An O atom (bonded to 1 H at 0.97 Å, 1 Si at 1.67 Å and 1 Ga at 2.05 Å; bonded to the added H; 1.0 Å into the amorphous SiO2 from the interface) at an N vacancy with added 2 H (charge +3; 0.3 Å into the amorphous SiO2 from the interface) in a stack of (1$\bar{1}$00) GaN capped with SiO$_{2}$ was studied in PBEsol ΔSCF on HSE06 geometries (remark: atoms' shifts narrowly missed their lab check; one small model of the interface; atoms move off their sites; the passivant doesn't stay bonded at the defect; a lower structure may be missing), where its oxygen 1s binding energy minus its average over the interior of the amorphous SiO$_{2}$ lacking the defect equals 2.97 eV, its initial-state term of the O 1s XPS chemical shift, measured from the mean peak position within the amorphous SiO$_{2}$ layer of the model without the defect equals 3.55 eV and its core-hole screening part of the oxygen 1s XPS peak shift from the mean position inside the defect-free amorphous SiO$_{2}$ layer equals -0.58 eV. Within rev-vdW-DF2, CH$_{3}$CHO(ads) → CH$_{3}$CO(ads) + H(ads) on Al-terminated NiAl(100) (remark: not checked against measurements) is found to have a reaction energy with each species adsorbed separately of -0.29 eV. A Zn atom (neighbours O at 1.93, 1.94 and 2.01 Å; nearest metal Ga at 2.71 Å; 2.25 Å from the defect) at an O vacancy holding one H (charge 0; as H on metal; the missing O was bonded to 1 In, 1 Ga and 1 Zn; nearest metals Ga at 1.3 Å, Zn at 2.2 Å, In at 2.3 Å, In at 3.1 Å and Ga at 3.5 Å) in amorphous InGaZnO4 (cooled at 270 K/ps) was studied in LAK on r2SCAN geometries (remark: not checked against measurements; a learned potential made the glass; it may ionize in a larger cell; the isotropic part lacks core polarization; this form is never the stable one in HSE06), where its A$_{iso}$(⁶⁷Zn) equals 107 MHz, its ⁶⁷Zn HFC tensor principal value of least magnitude equals 96.0 MHz, its zinc-67 principal hyperfine parameter A of intermediate magnitude equals 100 MHz and its ⁶⁷Zn hyperfine tensor eigenvalue of greatest magnitude equals 125 MHz. Within r2SCAN+rVV10//rev-vdW-DF2, SiH$_{3}$CH$_{3}$* → SiH$_{2}$CH$_{3}$* + H* (MnP-type RhSi(011), b < a < c, Si-terminated, precovered with 12.6 Si nm⁻²) (surface cell area 1.58 nm²) (remark: the same calculation in rev-vdW-DF2 missed its lab check on clean surfaces' barriers; the search may have missed a lower arrangement of the layer) is found to have an activation barrier relative to the adsorbed reactant of 0.53 eV, a reverse barrier referenced to the products adsorbed separately of 1.49 eV and a transition-state level on the energy profile, with the gas-phase reactant as zero of 0.19 eV.